Calculated properties

Ta (space group P42/mnm), Zn migration by the interstitial mechanism | PBEsol on r²SCAN geometries (remark: not checked against measurements) | transition-state solution energy of Zn, highest saddle, vs. elemental bulk Zn: 3.70 eV
fluorinated monoclinic ZrO2(-111), with 18.0 F per nm², ligand transfer F* + Sn(acac)2 → acac* + SnF(acac), which hands acac to a top Zr atom (originally bonded to 5 F and 3 O), 1.33 nm² cell | HSE06-D3(BJ)//r²SCAN+rVV10 (remark: r2SCAN+rVV10 missed its lab check on barriers; a lower path may exist; a more strongly bound state lies off this path; the saddle covers only part of the step; the starting site has a lower form; the surface is metastable, as it has a lower form) | highest overall barrier between any state and a later state, with the desorption step counted: 1.40 eV
Zn in place of one Sc atom in the top plane of the Sc-terminated ScSi(010) surface, axes c < a < b | rev-vdW-DF2 | height of Zn relative to the top atomic plane of the clean surface: -0.35 Å | shift of Zn from its lattice site: 0.35 Å | minimum Zn–Si interatomic distance: 2.67 Å | minimum Zn–Sc interatomic distance: 2.91 Å | Bader charge on Zn: 0.12 e | maximum atomic displacement d_max in the host: 0.06 Å
HfSiO4 (space group I41/amd), interstitial S, in the lowest form on its migration path | r2SCAN meta-GGA (remark: not checked against measurements) | algebraically smallest eigenvalue of P_ij, the elastic dipole tensor, in the +2 charge state with E_F at the valence-band edge (positive if the crystal expands): 3.9 eV | middle of the three eigenvalues of the elastic dipole P, charge state q = +2, Fermi level pinned at the VBM, P > 0 for expansion: 18.5 eV | maximum eigenvalue of the elastic dipole tensor P_ij for q = +2 and E_F = E_VBM (positive = expansive): 31.5 eV
hydroxylated monoclinic HfO2(-111), with 2.3 terminal OH and 2.3 bridging OH per nm², surface O atom (bonded to 3 Hf, and to Zr of the adsorbate; 1.4 Å below the adsorbate-free surface's top heavy atom) beside the adsorbed product of the step O-H* + O-Zr(C5H5)(NMe2)2* → (O)2Zr(C5H5)(NMe2)* + HNMe2 (earlier: ZrCp(NMe2)3 binds at O-H and loses NMe2 as HNMe2), coverage 0.76 per nm² | r²SCAN on r²SCAN+rVV10 geometries (remark: the product may have lower forms) | Bader charge on O in the ground state: -1.34 e | Bader atomic charge q(O) in the core-hole final state, hole charge counted: -0.82 e
bulk MgCl2 (space group R-3m), etch reaction MgCl2(s) + Hdmae(g) → MgCl(dmae)(g) + HCl(g) (dmae = 2-dimethylaminoethoxide) | r²SCAN+rVV10 | ΔE_rxn per atom removed (overall reaction): 2.68 eV
(100) germanium with a 2×1 dimer reconstruction and every dimer atom singly H-terminated, etch step (*Ge)2(*GeH)GeBr + HBr(g) → (*Ge)(*GeH)GeBr2 + *GeH (HBr breaking the Ge-Ge back bond), 1.28 nm² cell | rev-vdW-DF2//r²SCAN+rVV10 (remark: not checked against measurements) | energy of reaction (infinitely separated reactants to product): 0.04 eV
alpha-cristobalite SiO₂ (101) surface carrying 4.9 × 10¹⁴ single silanols/cm², band of the O-H stretch of weakly hydrogen-bonded OH bonded to Si (mixed with the O-H stretch of OH bonded to Si; one mode per cell) at the reacting site after the step B-O-H* + HfCl4 → B-O-HfCl3* + HCl (earlier: BCl3 binds at O-H and loses Cl as HCl, then H2O replaces the grafted group's Cl with OH, releasing HCl (twice)), 1.6 nm² cell | rev-vdW-DF2 (remark: not checked against measurements; the product may have lower forms) | infrared intensity I_⊥ (per cell, field perpendicular to the surface plane): 0.8 km/mol
amorphous mixed oxide of indium, gallium and zinc in the atomic proportions 3:2:1, O atom (bonded to 2 In and 2 Ga at 1.83 to 2.22 Å), defect-free, quenched sample 5 | r²SCAN with semicore states (remark: such values missed their lab check; a learned potential made the glass) | ¹⁷O NMR quadrupolar coupling parameter C_Q: -3.01 MHz
Si dangling bond back-bonded to two Si and one O near the HfO₂/Si(001) interface, 0.4 Å into the Si from interface 1, the upper (001) face of Si against HfO2, total charge 0, reaction: Si-H + NH3 → Si-NH2 + H2 | HISS (remark: one path at one site in one model; not checked against measurements) | IS energy vs. isolated neutral passivated site + NH₃(g): 0.35 eV | saddle-point energy measured from the neutral passivated site and a gas-phase NH₃ molecule at infinite separation: 2.00 eV
Ti₂N (space group P4₂/mnm), interstitial Cd diffusion | r2SCAN meta-GGA | magnetic moment of Cd in the lowest-energy state: 0 μB | defect relaxation volume in the ground state: 16.9 Å3 | shortest Cd-Ti distance in the lowest-energy state: 2.40 Å | shortest Cd-N distance in the lowest-energy state: 2.66 Å
perovskite cell of 8 BaZrO₃ units with 1 of its zirconium atoms replaced by carbon, stress-free, space group Cm, pseudocubic axes a ≤ b ≤ c, single domain at 0 K and fixed strain | DFT (PBEsol) (remark: the same calculation in r2SCAN+rVV10 missed its lab check; the cell is polar, so this may be a frozen ferroelectric's response) | mean static dielectric constant ε_0: 41.7 | static dielectric constant along a: 39.1 | ε_b(0): 43.0 | static dielectric constant along c: 43.0
gaseous SeO2F2, name: difluorodioxoselenium | binary-encounter-Bethe (BEB) theory on G0W0 levels//ωB97X-D3(BJ) (remark: this method missed its lab check) | peak total electron-impact ionisation cross-section: 7.87 Å²
H-covered C(110) diamond, reaction NH2(g) + H* → NH3(g) (abstraction by a radical) at a surface C atom, 1.07 nm² cell | HSE06-D3(BJ)//r²SCAN+rVV10 with a CCSD(T) cluster correction (remark: r2SCAN+rVV10 missed its lab check on barriers) | forward reaction barrier from the adsorbed state: 0.35 eV | apparent barrier referenced to separated reactants: 0.22 eV | energy barrier of the reverse surface reaction, from adsorbed products: 0.91 eV | energetic span δE, max(E_j − E_i) with state j after state i, desorption included: 0.35 eV
OH/Si(111) at 1 ML coverage (one OH atop each surface Si), band of the Si-O stretch of O bonded to Hf and Si (mixed with the bend of OH bonded to Si; one mode per cell) at the reacting site after the step O-H* + HfCl4 → O-HfCl3* + HCl, 1.2 nm² cell | DFT (PBEsol) (remark: an idealized termination; the product may have lower forms) | avg. bond length (stretching bonds): 1.658 Å
gas-phase proton-transfer reaction MoCl₃I₂ + HI → MoCl₂I₃ + HCl | r²SCAN-D4//ωB97X-D3(BJ) (remark: the same calculation in ωB97M-V missed its lab check on activation energies) | 298 K activation enthalpy for the doublet channel measured from the separated-reactant asymptote: 10.2 kJ mol⁻¹
clean Co(0001), Mo atom (in ClMoO2; bonded to 2 O and Cl, and to Co of the surface) of the adsorbed product of the step MoO2Cl2 → MoO2Cl* + Cl*, coverage 1.19 per nm² | r²SCAN+rVV10 (remark: the product may have lower forms) | smallest bonded Mo–O distance: 1.75 Å | longest Mo–O bond length: 1.84 Å | d_Mo-Cl: 2.27 Å | adsorbate–substrate bond distance d(Mo–Co): 2.27 Å | vertical distance above the highest heavy atom of the adsorbate-free surface: 2.0 Å
reaction Rh(acac)3* → Rh(acac)2* + acac* on Rh(111) precovered with 5.7 CO per nm², 1.57 nm² cell, acac: acetylacetonate | optB88-vdW//rev-vdW-DF2 (remark: the same calculation in rev-vdW-DF2 missed its lab check on clean surfaces' barriers; the saddle has no imaginary mode on a rigid slab; DFT didn't follow the whole path; the clean surface's value is doubtful) | transition-state destabilisation relative to the clean surface, both energies referenced to the gas (positive = less stable): 0.42 eV
bixbyite In2O3 (space group Ia-3), N on O's site next to Sn on In's site, in its lowest form at each charge | HSE06 hybrid DFT (remark: the pair may not be bound; not checked against measurements) | algebraically smallest eigenvalue of P_ij, the elastic dipole tensor, in the +2 charge state with E_F at the valence-band edge (positive if the crystal expands): -5.0 eV | middle of the three eigenvalues of the elastic dipole P, charge state q = +2, Fermi level pinned at the VBM, P > 0 for expansion: 1.6 eV | maximum eigenvalue of the elastic dipole tensor P_ij for q = +2 and E_F = E_VBM (positive = expansive): 8.3 eV
AlF₂I* → AlFI* + F* on D0₂₃-ZrAl₃(110), Al-terminated | rev-vdW-DF2 (remark: this method missed its lab check) | activation barrier relative to the adsorbed reactant: 0.51 eV | apparent activation energy relative to the gas-phase reactant: -1.92 eV
CdTe (space group F-43m), in tension along [221], other stresses relaxed | HSE06 on r²SCAN geometries (remark: the same calculation in r2SCAN missed its lab check) | ideal tensile strength (ITS) estimate at the critical strain from r2SCAN: 6.46 GPa
CH₂CHNH₂* → CHCHNH₂* + H* on Co/Si-terminated CoSi₂(110) | r²SCAN+rVV10//rev-vdW-DF2 (remark: the same calculation in rev-vdW-DF2 missed its lab check) | activation barrier relative to the adsorbed reactant: 0.89 eV | apparent activation energy relative to the gas-phase reactant: -0.91 eV
thermal atomic layer deposition of Mo₅Si₃ on the Si-terminated Mo₅Si₃(110) surface from MoH2Cp2 followed by Si₃H₈, doses: 10 Pa for 2 s then 100 Pa for 10 s, with 5 s purges | a mean-field microkinetic model on optB88-vdW//rev-vdW-DF2 (worse than guessing on published processes) (remark: this model missed its lab check; the model has no sink for the precursor's carbon, so any that stays limits growth; no growth of Mo5Si3, with solid SiC favoured; that may be false, as this functional puts deposition too far uphill) | net Mo loading per cycle at T = 400 °C: 0.00 atoms/nm² | net Si loading per cycle at T = 400 °C: 0.00 atoms/nm²
amorphous Ru₅₀Ti₅₀ with one Ti atom replaced by Pd, mean over sites | RPBE on r²SCAN geometries (remark: not checked against measurements; a learned potential made the glass; only 1 site gave a value; sites were chosen for an easy hop of the host's atom) | solute–vacancy binding energy for an adjacent Ti vacancy (positive = attraction): 0.07 eV | vacancy-mediated migration barrier into an adjacent Ti vacancy: 0.86 eV